Simulation summary

r²SCAN molecular dynamics run on initially bare MgO(100), then modified (O replaced by 2 Cl: 5.7 per nm²), recoil ejection of Mg from the surface, kick along the outward normal to the Mg atom, which has 6 Mg-Cl bonds to the surface and lies 1.42 Å below the highest atom, 1.41 nm² cell at 0 K, one trajectory after a recoil of 11.52 eV finished: force pulling the Mg back (at 44.86 fs) = 2.19 eV/Å, force pulling the Mg back (at 55.12 fs) = 1.46 eV/Å, force pulling the Mg back (at 64.77 fs) = 1.29 eV/Å, force pulling the Mg back (at 77.98 fs) = 1.07 eV/Å, force pulling the Mg back (at 93.4 fs) = 0.67 eV/Å, force pulling the Mg back (at 107.96 fs) = 0.45 eV/Å